Calculated properties

## missing Si atom near the SiO$_2$/4H-SiC(1$\bar{1}$00) interface, interface 1, 2.8 Å deep in SiC (4H polytype), site with C coordination number 4
r2SCAN meta-GGA results
remark: one site in one model; the same calculation in HSE06 missed its lab check
effective correlation energy U (charge -2): 0.66 eV
effective correlation energy U (charge -3): 0.60 eV